Computed values

* zirconium iridium silicide (ZrIr<sub>2</sub>Si) [Cmcm]: DFT (r2SCAN) DOS near E<sub>F</sub> (about ±0.4 eV) 0.543 states/eV per atom
* strontium platinum antimonide (SrPt<sub>2</sub>Sb<sub>2</sub>) [P4/nmm]: DFT (LDA) DOS near E<sub>F</sub> (about ±0.4 eV) 0.482 states/eV per atom
* Nb<sub>2</sub>Mo<sub>4</sub>Co<sub>3</sub>Ru<sub>3</sub> intermetallic [Pmm2], superlattice with a 1 + 1 repeat: DFT (LDA) DOS near E<sub>F</sub> (about ±0.4 eV) 1.078 states/eV per atom
* ScAg<sub>4</sub>Sn intermetallic [F-43m]: DFT (r2SCAN) DOS near E<sub>F</sub> (about ±0.4 eV) 0.673 states/eV per atom